First-principles data

clean (110) surface of molybdenum in comparison with amorphous SiO2 bearing 4.1 OH per square nanometer, initial uptake of methoxo(methyl)bis(methylcyclopentadienyl)hafnium with no inhibitor, precursor at 10 Pa; transition-state theory on rev-vdW-DF2//r2SCAN+rVV10 (no better than guessing on published processes) (remark: this method missed its lab check on sticking probabilities; first steps on ideal surfaces, not a film's selectivity; one patch of a glass that a learned potential made; the reference surface relaxed to a lower form; the slab has a lower form; this approach missed its lab check on selectivity; uptake on Mo(110) may be too high); log10 of the uptake rate on Mo(110) over that on SiO2 (150 °C): 0.1; log10 of the uptake rate on Mo(110) over that on SiO2 (250 °C): 0.9; log10 of the uptake rate on Mo(110) over that on SiO2 (350 °C): 1.9